* trigonal Pd2HfP2 (P-3m1): PET-MAD-S 1.6 (machine-learned potential) ΔHf -0.81 eV atom⁻¹
* rhombohedral Pd2PtTe3Se3 (R3), two-dimensional (2D) nanosheet, 3-layer-thick film: r2SCAN+D3(BJ) (remark: doubtful) work function 4.54 eV
* tetragonal Co4VTi3 (P4/mmm), (110) surface plane, d_slab = 8.3 Å: r²SCAN (remark: doubtful) near-Fermi-level density of states (DOS, window half-width ≈ 0.2 eV) 0.619 states/eV per atom, spin polarisation near the Fermi level 18.20 %, maximum local spin moment 1.718 μ_B
* CaF2-type Al2Pt, platinum-site silicon, 1 of 8 replaced: SOGGA near-Fermi-level density of states (DOS, window half-width ≈ 0.4 eV) 0.336 states/eV per atom
* rhombohedral AlSiTe (R-3m): rVV10 harmonic average of the effective mass of holes over crystal directions 0.280 m_e
* ilmenite-type VCuO3 (R-3), vanadium-site iron, 1 of 8 replaced: HSE (remark: doubtful) theoretical largest spacing between adjacent energy levels near the Fermi level 0.301 eV
* Pb3Sn2Se5 (R-3m), (11-20) surface, 8.5 Å film: HSE12 CBM depth below vacuum 3.31 eV
* InAlSb2 (R3m), Ge substituting for Al (site 2 of 2), 1 in 8: r2SCAN+rVV10 substitution energy 1.26 eV
* hexagonal MoSc6As2 (P-62m), scandium-site tantalum (12-fold site), 1 of 18 replaced: r²SCAN lattice parameter a 7.298 Å, length of lattice vector c 3.986 Å, mean dopant–neighbour distance over the 12 closest atoms 3.020 Å, change in average atomic volume -0.979 %
* rhombohedral In3Se2 (R-3m): HSE12 near-Fermi-level density of states (DOS, window half-width ≈ 0.2 eV) 0.189 states/eV per atom
* ScZrIr2 (P4/mmm): GGA-PBEsol near-Fermi-level density of states (DOS, window half-width ≈ 0.4 eV) 0.610 states/eV per atom
* tetragonal La2CaSe4 (I-42d), selenium-site chlorine, 1 of 16 replaced: LDA substitution energy -0.11 eV
* hexagonal PtY3Mg3Si2 (P-62m), (10-10) surface plane, d_slab = 6.2 Å: HISS+SOC near-Fermi-level density of states (DOS, window half-width ≈ 0.2 eV) 0.284 states/eV per atom
* Ba5V5O14 (P-3m1), Hf substituting for V (site 2 of 3), 1 in 5: BEEF-vdW (remark: doubtful) substitution energy -2.13 eV
* Ti3IrCo2 (P4/mmm), Pt substituting for Co, 1 in 8: HSE (remark: doubtful) total magnetic moment per cell 12.11 μ_B
* tetragonal ZnScMg2 (P4mm), zinc-site aluminum, 1 of 8 replaced: r²SCAN near-Fermi-level density of states (DOS, window half-width ≈ 0.4 eV) 0.620 states/eV per atom